r2SCAN+DMFT at 600 K with a fixed double counting, paramagnetic, with an assumed rate for phonons predicts that Mn<sub>3</sub>SnH in Pm-3m has a DMFT resistivity in the paramagnetic state at 600 K of 243 μΩ cm.
PBEsol+DMFT at 600 K with a fixed double counting, paramagnetic, with an assumed rate for phonons predicts that Mn3Pd5 in Cmmm (double counting: fixed, bands: pbesol, kelvin: 600) has a DMFT resistivity in the paramagnetic state at 600 K of 86 μΩ cm and a DMFT thermopower in the paramagnetic state at 600 K of 26.5 μV K⁻¹.